First-principles data

Co2CaSrO5 in No. 47, -0.8% (001) biaxial strain / MACE-MPA-0 (machine-learned potential) / volume 12.4 Å3/atom
Nb2HfBa3O9 in No. 123 / SevenNet-l3i5 (machine-learned potential) / volume 14.5 Å3/atom